Computed values

Within LAK on r2SCAN geometries, a Zn atom (neighbours O at 1.91, 1.98, 2.00 and 2.04 Å; nearest metal Ga at 3.11 Å; 2.27 Å from the defect) at interstitial H (charge +1; as a hydroxyl; nearest metals Zn at 2.3 Å, Ga at 2.3 Å, Zn at 2.4 Å, Ga at 2.6 Å and Ga at 2.6 Å) in amorphous Ga-Zn oxide (Ga:Zn = 1:1) (remark: such values missed their lab check; a learned potential made the glass) is found to have a ⁶⁷Zn NQCC (C_Q) of -22.4 MHz and an EFG asymmetry parameter η of 0.22. Within r²SCAN, a Zn atom (bonded to 4 O; 3.18 Å from the defect) at an O vacancy holding one H (charge +1; as H on metal; the missing O was bonded to 2 Ga and 1 Zn; nearest metals Ga at 1.9 Å, Ga at 2.0 Å, Zn at 2.6 Å, Zn at 3.0 Å and Zn at 3.4 Å) in amorphous gallium-zinc oxide (1:5 Ga:Zn) (remark: such values missed their lab check; a learned potential made the glass) is found to have a ⁶⁷Zn NQCC (C_Q) of -11.2 MHz and an EFG asymmetry parameter η of 0.75. Within r²SCAN, a Zn atom (bonded to 4 O; 3.77 Å from the defect) at interstitial H (charge -1; as a hydroxyl; nearest metals Zn at 2.3 Å, Zn at 2.5 Å, Zn at 2.7 Å, In at 2.7 Å and In at 2.7 Å) in amorphous indium-zinc oxide (1:3 In:Zn) (remark: such values missed their lab check; a learned potential made the glass; it may ionize in a larger cell; metals trap two of the electrons, and in HSE06 such forms are almost never as stable as charge +1) is found to have a ⁶⁷Zn NQCC (C_Q) of 15.6 MHz and an EFG asymmetry parameter η of 0.21. Within r2SCAN with semicore states, a Zn atom (bonded to 4 O at 1.84 to 2.01 Å) in amorphous mixed oxide of indium, gallium and zinc in the atomic proportions 3:1:1 (sample 8, generated by quenching, no defect introduced) (remark: such values missed their lab check; a learned potential made the glass; the sign means little, as η is near 1) is found to have a ⁶⁷Zn NQCC (C_Q) of 20.2 MHz. A Zn atom (neighbours O at 1.98, 1.99, 1.99 and 2.08 Å; H at 1.83 Å; nearest metal Zn at 2.91 Å; 1.83 Å from the defect) at interstitial H (charge -1; as H on metal; nearest metals Zn at 1.8 Å, In at 1.9 Å, In at 2.3 Å, Zn at 2.8 Å and Zn at 3.2 Å) in amorphous indium-zinc oxide (1:2 In:Zn) was studied in HSE06 on r2SCAN geometries (remark: such values missed their lab check; a learned potential made the glass; usually not the lowest form at this charge; includes a lasting rearrangement of the glass), where its ⁶⁷Zn NQCC (C_Q) equals -13.6 MHz and its EFG asymmetry parameter η equals 0.68. Within r²SCAN, a Zn atom (with a share of the trapped electrons; neighbours O at 2.00, 2.01 and 2.03 Å; nearest metal Zn at 2.53 Å; 4.54 Å from the defect) at interstitial H (charge -1; as a hydroxyl; nearest metals Zn at 2.4 Å, Ga at 2.6 Å, Zn at 2.6 Å, Ga at 2.6 Å and Zn at 3.0 Å) in amorphous gallium-zinc oxide (1:2 Ga:Zn) (remark: such values missed their lab check; a learned potential made the glass; metals trap two of the electrons, and in HSE06 such forms are almost never as stable as charge +1) is found to have a ⁶⁷Zn NQCC (C_Q) of 13.3 MHz and an EFG asymmetry parameter η of 0.76. Within LAK on r2SCAN geometries, a Zn atom (with a share of the trapped electrons; neighbours O at 1.95, 1.96 and 2.04 Å; nearest metal Ga at 2.33 Å; 3.9 Å from the defect) at interstitial H (charge -1; as a hydroxyl; nearest metals Zn at 2.3 Å, Ga at 2.4 Å, Zn at 2.9 Å, Ga at 2.9 Å and Ga at 3.1 Å) in amorphous Ga-Zn oxide (Ga:Zn = 2:1) (remark: such values missed their lab check; a learned potential made the glass; metals trap two of the electrons; includes a lasting rearrangement of the glass) is found to have a ⁶⁷Zn NQCC (C_Q) of 21.1 MHz and an EFG asymmetry parameter η of 0.19. A Zn atom (bonded to 4 O; 2.92 Å from the defect) at interstitial H (charge +1; as a hydroxyl; nearest metals In at 2.7 Å, In at 2.8 Å, Zn at 2.9 Å, Zn at 2.9 Å and Ga at 3.1 Å) in amorphous mixed oxide of indium, gallium and zinc in the atomic proportions 1:1:2 was studied in LAK on r2SCAN geometries (remark: such values missed their lab check; a learned potential made the glass), where its ⁶⁷Zn NQCC (C_Q) equals -26.8 MHz. Within r²SCAN, a Zn atom (neighbours O at 1.96, 2.04, 2.04 and 2.05 Å; nearest metal In at 3.07 Å; 2.5 Å from the defect) at interstitial H (charge +1; as a hydroxyl; nearest metals Zn at 2.5 Å, Zn at 2.5 Å, Zn at 2.6 Å, In at 2.7 Å and In at 3.2 Å) in amorphous In-Ga-Zn oxide (In:Ga:Zn = 2:1:3) (remark: such values missed their lab check; a learned potential made the glass; includes a lasting rearrangement of the glass) is found to have a ⁶⁷Zn NQCC (C_Q) of -15.4 MHz and an EFG asymmetry parameter η of 0.53. A Zn atom (bonded to 3 O and 1 H; to 4 O without the defect; 1.69 Å from the defect) at an O vacancy holding one H (charge +1; as H on metal; the missing O was bonded to 4 Zn; nearest metals Zn at 1.8 Å, Zn at 2.1 Å, Zn at 2.7 Å, Zn at 2.8 Å and Ga at 3.5 Å) in amorphous mixed oxide of indium, gallium and zinc in the atomic proportions 1:3:6 was studied in LAK on r2SCAN geometries (remark: such values missed their lab check; a learned potential made the glass), where its ⁶⁷Zn NQCC (C_Q) equals -10.2 MHz. Within LAK on r2SCAN geometries, a Zn atom (bonded to 4 O; 3.60 Å from the defect) at an O vacancy (charge +2; the missing O was bonded to 3 Ga; nearest metals Ga at 1.6 Å, Ga at 2.1 Å, Ga at 2.7 Å, Ga at 2.7 Å and In at 3.2 Å) in non-crystalline InGaZnO₄ formed by cooling at 3 kelvin per picosecond (remark: such values missed their lab check; a learned potential made the glass; includes a lasting rearrangement of the glass) is found to have a ⁶⁷Zn NQCC (C_Q) of -13.4 MHz. Within LAK on r2SCAN geometries, a Zn atom (bonded to 4 O at 1.93 to 2.07 Å) in amorphous indium-zinc oxide (1:5 In:Zn) (sample 6, generated by quenching, no defect introduced) (remark: such values missed their lab check; a learned potential made the glass; the sign means little, as η is near 1) is found to have a ⁶⁷Zn NQCC (C_Q) of -21.1 MHz. Within r²SCAN, a Zn atom (bonded to 5 O; to 4 O without the defect; 3.99 Å from the defect) at an O vacancy holding one H (charge +1; as H on metal; the missing O was bonded to 2 In and 1 Ga; nearest metals Ga at 1.8 Å, In at 2.5 Å, In at 2.5 Å, Zn at 3.2 Å and In at 3.6 Å) in amorphous mixed oxide of indium, gallium and zinc in the atomic proportions 5:1:6 (remark: such values missed their lab check; a learned potential made the glass) is found to have a ⁶⁷Zn NQCC (C_Q) of -11.3 MHz and an EFG asymmetry parameter η of 0.89. A Zn atom (bonded to 4 O; to 5 O without the defect; 2.67 Å from the defect) at interstitial H (charge -1; as a hydroxyl; nearest metals Zn at 2.5 Å, Zn at 2.7 Å, Zn at 2.8 Å, Zn at 2.8 Å and Ga at 3.0 Å) in amorphous mixed oxide of indium, gallium and zinc in the atomic proportions 1:1:4 was studied in HSE06 on r2SCAN geometries (remark: such values missed their lab check; a learned potential made the glass; metals trap two of the electrons, and in HSE06 such forms are almost never as stable as charge +1), where its ⁶⁷Zn NQCC (C_Q) equals -27.3 MHz. Within LAK on r2SCAN geometries, a Zn atom (bonded to 4 O; 3.85 Å from the defect) at an O vacancy (charge 0; the missing O was bonded to 4 In; nearest metals In at 1.7 Å, In at 2.4 Å, In at 2.5 Å, In at 2.8 Å and Zn at 3.7 Å) in amorphous In-Zn oxide (In:Zn = 2:1) (remark: such values missed their lab check; a learned potential made the glass; includes a lasting rearrangement of the glass) is found to have a ⁶⁷Zn NQCC (C_Q) of -14.3 MHz. A Zn atom (bonded to 4 O at 1.90 to 2.01 Å) in amorphous mixed oxide of indium, gallium and zinc in the atomic proportions 5:1:3 (sample 6, generated by quenching, no defect introduced) was studied in LAK on r2SCAN geometries (remark: such values missed their lab check; a learned potential made the glass), where its ⁶⁷Zn NQCC (C_Q) equals -19.8 MHz. Within r²SCAN, a Zn atom (neighbours O at 1.85, 1.96 and 2.04 Å; H at 1.65 Å; nearest metal Zn at 2.68 Å; 1.65 Å from the defect) at an O vacancy holding one H (charge +1; as H on metal; the missing O was bonded to 1 In, 1 Ga and 2 Zn; nearest metals Zn at 1.9 Å, Zn at 2.0 Å, Ga at 2.1 Å, In at 2.4 Å and In at 3.3 Å) in amorphous mixed oxide of indium, gallium and zinc in the atomic proportions 2:3:1 (remark: such values missed their lab check; a learned potential made the glass) is found to have a ⁶⁷Zn NQCC (C_Q) of -23.7 MHz and an EFG asymmetry parameter η of 0.64. Within LAK on r2SCAN geometries, a Zn atom (bonded to 4 O; 3.02 Å from the defect) at interstitial H (charge -1; as a hydroxyl; nearest metals Ga at 2.4 Å, Ga at 2.6 Å, Ga at 2.7 Å, Zn at 3.0 Å and Ga at 3.2 Å) in amorphous Ga-Zn oxide (Ga:Zn = 5:1) (remark: such values missed their lab check; a learned potential made the glass; metals trap two of the electrons) is found to have a ⁶⁷Zn NQCC (C_Q) of 21.2 MHz. Within LAK on r2SCAN geometries, a Zn atom (with a share of the trapped electrons; neighbours O at 1.89, 1.96 and 2.49 Å; nearest metal Ga at 2.40 Å; 1.46 Å from the defect) at an O vacancy (charge 0; the missing O was bonded to 1 Ga and 2 Zn; nearest metals Zn at 1.5 Å, Ga at 1.7 Å, Zn at 1.9 Å, Ga at 3.2 Å and In at 3.6 Å) in amorphous mixed oxide of indium, gallium and zinc in the atomic proportions 1:4:1 (remark: such values missed their lab check; a learned potential made the glass; includes a lasting rearrangement of the glass) is found to have a ⁶⁷Zn NQCC (C_Q) of 44.1 MHz and an EFG asymmetry parameter η of 0.32.